DFT results

Calculations on Pd7Cd (space group Fm-3m) with DFT-PBEsol yield a polycrystalline longitudinal elastic wave velocity vl of 4.647 km/s, a polycrystalline shear wave velocity of 2.108 km/s and a θD from the mean sound velocity of 287.1 K. With WC, we obtain for Ag4SnSiS6 (space group Cm) a near-Fermi-level density of states (DOS, window half-width ≈ 0.4 eV) of 0.111 states/eV per atom. Calculations on Sc2Mn4SiGeC2 (space group Amm2) with DFT-r2SCAN yield a mass density of 5.519 g/cm³, an avg. NN distance rNN of 2.054 angstrom, a lattice parameter a of 6.979 angstrom, a b-axis lattice constant of 3.539 angstrom, a c lattice constant of 10.58 angstrom and an average Mn-site bond length (first coordination sphere) of 1.799 angstrom. Calculations on Na5InF8 (space group I-4) with DFT-HSE06 (remark: doubtful: differences from other cells or methods may come from unequal k-meshes, smearings or other settings) yield a median energy of optical excitations of 16.71 eV. Calculations on K3AuS2 (space group R32) with DFT-PBEsol yield a hole conductivity effective mass (directional harmonic mean) of 2.205 m₀. Calculations on Co2NbGe2 (space group P4/mbm) with DFT-PBEsol yield a formation energy per atom of -0.25 eV atom⁻¹. Calculations on Au6In5 (space group C2/m) with MACE-MPA-0 (machine-learned potential) yield an arithmetic mean of the Voigt and Reuss shear moduli of 11.10 GPa, a Young's modulus E in the Hill approximation of 31.43 GPa, a Voigt-Reuss-Hill Poisson ratio ν_VRH of 0.416, a polycrystalline longitudinal elastic wave velocity vl of 2.534 km/s, a polycrystalline shear wave velocity of 0.959 km/s and a θD from the mean sound velocity of 115.7 K. Calculations on K2I3BrF2 (space group I4mm) with DFT-HSE06 yield a calculated smallest valence-to-conduction band gap at the same k-point of 1.927 eV.